DFT results

We ran transition-state theory on optB88-vdW//r2SCAN+rVV10 on the reaction Hf(OiPr)4 → C12H27HfO4* + H* (by C-H scission; Hf(OiPr)4 = tetraisopropoxohafnium) at a full inhibitor layer of acetic acid (bound by AcOH → C2H3O2* + ½ H2; 7.4 per nm²), less one molecule per cell, on bare W(110) (1.48 nm² cell, gas at 10 Pa) (remark: not checked against measurements; assumes that the H is carried off; with estimated vibrations) and found that its log10(r_net / s⁻¹) per site at 150 °C, competing reactions neglected is -24.7, its log10(r_net / s⁻¹) per site at 250 °C, competing reactions neglected is -21.2 and its log10(r_net / s⁻¹) per site at 350 °C, competing reactions neglected is -18.8. When the reaction O-H* + MoOCl4 → O-MoOCl3* + HCl at a full inhibitor layer of bis(dimethylamino)dimethylsilane (bound by SiMe2(NMe2)2 + H* → SiC4H12N* + C2H7N; 2.1 per nm²) on amorphous SiO2 with 4.1 OH per nm² (1.45 nm² cell, gas at 10 Pa) is calculated with transition-state theory on HSE06-D3(BJ)//r2SCAN+rVV10 (remark: not checked against measurements; its electronic state is in doubt; one patch of a glass that a learned potential made; the adsorbed precursor is ionized, so this holds only at about one per cell; the slab has a lower form; with estimated vibrations), the log10(r_net / s⁻¹) per site at 250 °C, competing reactions neglected is -6.2, the log10(r_net / s⁻¹) per site at 400 °C, competing reactions neglected is -5.0 and the log10(r_net / s⁻¹) per site at 550 °C, competing reactions neglected is -4.2. When the reaction HfCp(NMe2)3 → Hf(C5H5)(NMe2)2* + NMe2* (HfCp(NMe2)3 = (cyclopentadienyl)tris(dimethylamido)hafnium) on amorphous MoO3 with 4.1 OH per nm² (a model of molybdenum's native oxide) (1.46 nm² cell, gas at 10 Pa) is calculated with transition-state theory on optB88-vdW//r2SCAN+rVV10 (remark: r2SCAN+rVV10 missed its lab check on sticking probabilities; a lower path may exist; an electron probably moves on adsorption; its electronic state is in doubt; one patch of a glass that a learned potential made; the path was followed in a higher electronic state; the product can fall back, so it assumes a further step that takes 1 s; with estimated vibrations), the log10(r_net / s⁻¹) per site at 150 °C, competing reactions neglected is 4.0, the log10(r_net / s⁻¹) per site at 250 °C, competing reactions neglected is 1.5, the log10(r_net / s⁻¹) per site at 350 °C, competing reactions neglected is -1.4 and the log10(r_net / s⁻¹) per site at 450 °C, competing reactions neglected is -3.5. When the reaction O-H* + hexyne → O-(hexyne·H)* (hexyne = 3-hexyne) on amorphous TiO2 surface bearing 4.1 OH groups per nm² (1.46 nm² supercell, gas pressure 10 Pa) is calculated with transition-state theory on r2SCAN+rVV10 (remark: this method missed its lab check on sticking probabilities; one patch of a glass that a learned potential made; the product can fall back, so it assumes a further step that takes 1 s; the saddle may be that of another motion), the log10(r_net / s⁻¹) per site at 150 °C, competing reactions neglected is -2.8, the log10(r_net / s⁻¹) per site at 250 °C, competing reactions neglected is -3.9, the log10(r_net / s⁻¹) per site at 350 °C, competing reactions neglected is -5.7 and the log10(r_net / s⁻¹) per site at 450 °C, competing reactions neglected is -7.0.